Co(CH2CHCH2)(CO)3 on the mixed cobalt/silicon-terminated CoSi2 (110) surface
functional: r2SCAN+rVV10//rev-vdW-DF2
remark: the same calculation in rev-vdW-DF2 missed its lab check on binding energies
adsorption Gibbs free energy ΔG_ads(T, p) at T = 200 °C and p = 10 Pa, harmonic approximation: 0.67 eV
adsorption Gibbs free energy ΔG_ads(T, p) at T = 300 °C and p = 10 Pa, harmonic approximation: 0.93 eV
adsorption Gibbs free energy ΔG_ads(T, p) at T = 400 °C and p = 10 Pa, harmonic approximation: 1.19 eV

AlCl2I on the mixed aluminum/rhodium-terminated RhAl (110) surface
functional: RPBE//rev-vdW-DF2
remark: the same calculation in rev-vdW-DF2 missed its lab check on binding energies; a pose with a barely broken bond is lower; some starts fell apart, so it may be short-lived
adsorption Gibbs free energy ΔG_ads(T, p) at T = 200 °C and p = 10 Pa, harmonic approximation: 0.04 eV
adsorption Gibbs free energy ΔG_ads(T, p) at T = 300 °C and p = 10 Pa, harmonic approximation: 0.30 eV
adsorption Gibbs free energy ΔG_ads(T, p) at T = 400 °C and p = 10 Pa, harmonic approximation: 0.55 eV

Mo(CH2CHCHCH2)3 adsorbed on Mo(110)
functional: r2SCAN+rVV10//rev-vdW-DF2
remark: the same calculation in rev-vdW-DF2 missed its lab check on binding energies; some starts fell apart, so it may be short-lived
adsorption Gibbs free energy ΔG_ads(T, p) at T = 200 °C and p = 10 Pa, harmonic approximation: -5.88 eV
adsorption Gibbs free energy ΔG_ads(T, p) at T = 300 °C and p = 10 Pa, harmonic approximation: -5.58 eV
adsorption Gibbs free energy ΔG_ads(T, p) at T = 400 °C and p = 10 Pa, harmonic approximation: -5.28 eV

CH3CH(CH3)CH3 on the mixed aluminum/cobalt-terminated CoAl (110) surface
functional: r2SCAN+rVV10//rev-vdW-DF2
remark: the same calculation in rev-vdW-DF2 missed its lab check on binding energies; the slab's lower magnetic state isn't used
adsorption Gibbs free energy ΔG_ads(T, p) at T = 200 °C and p = 10 Pa, harmonic approximation: 0.57 eV
adsorption Gibbs free energy ΔG_ads(T, p) at T = 300 °C and p = 10 Pa, harmonic approximation: 0.79 eV
adsorption Gibbs free energy ΔG_ads(T, p) at T = 400 °C and p = 10 Pa, harmonic approximation: 1.02 eV

Al(CH3CH(CH3)O)(N(CH3)2)2 adsorbed on Al-terminated γ-TiAl(110)
functional: RPBE//rev-vdW-DF2
remark: the same calculation in rev-vdW-DF2 missed its lab check on binding energies
adsorption Gibbs free energy ΔG_ads(T, p) at T = 200 °C and p = 10 Pa, harmonic approximation: 0.48 eV
adsorption Gibbs free energy ΔG_ads(T, p) at T = 300 °C and p = 10 Pa, harmonic approximation: 0.84 eV
adsorption Gibbs free energy ΔG_ads(T, p) at T = 400 °C and p = 10 Pa, harmonic approximation: 1.19 eV

CH3C(CH3)O adsorbed on Al-terminated Al3Ti(110)
functional: rev-vdW-DF2
remark: this method missed its lab check on binding energies
adsorption Gibbs free energy ΔG_ads(T, p) at T = 200 °C and p = 10 Pa, harmonic approximation: 0.22 eV
adsorption Gibbs free energy ΔG_ads(T, p) at T = 300 °C and p = 10 Pa, harmonic approximation: 0.51 eV
adsorption Gibbs free energy ΔG_ads(T, p) at T = 400 °C and p = 10 Pa, harmonic approximation: 0.79 eV

CH3NCH2* on the Si-terminated RhSi(011) surface (MnP structure type, axes b < a < c)
functional: rev-vdW-DF2
remark: this method missed its lab check on binding energies
adsorption Gibbs free energy ΔG_ads(T, p) at T = 200 °C and p = 10 Pa, harmonic approximation: -0.20 eV
adsorption Gibbs free energy ΔG_ads(T, p) at T = 300 °C and p = 10 Pa, harmonic approximation: 0.04 eV
adsorption Gibbs free energy ΔG_ads(T, p) at T = 400 °C and p = 10 Pa, harmonic approximation: 0.29 eV

SiH3CH3/C49-TiSi2(021) (Si-terminated, a < c < b)
functional: r2SCAN+rVV10//rev-vdW-DF2
remark: the same calculation in rev-vdW-DF2 missed its lab check on binding energies
adsorption Gibbs free energy ΔG_ads(T, p) at T = 200 °C and p = 10 Pa, harmonic approximation: 0.79 eV
adsorption Gibbs free energy ΔG_ads(T, p) at T = 300 °C and p = 10 Pa, harmonic approximation: 1.01 eV
adsorption Gibbs free energy ΔG_ads(T, p) at T = 400 °C and p = 10 Pa, harmonic approximation: 1.23 eV